Crystal & Symmetry & System & Method & Result \\
\hline
tetragonal B2CS & I-42d & - & PBEsol & θD from the mean sound velocity 1323 K \\
orthorhombic NiAuSn2 & Pmmn & (100) slab, 3.8-Å-thick slab & SevenNet-l3i5 (machine-learned potential) & surface energy 0.57 J/m2 \\
monoclinic Sc3Ni4P4 & C2/m & neutral P vacancy (V_P) (6-fold site), 33-atom supercell & LDA & DOS within ~0.4 eV of EF 0.421 states/eV per atom \\
Ag8Cu & R-3 & - & PET-MAD-S 1.6 (machine-learned potential) & bulk elastic modulus 90 GPa \\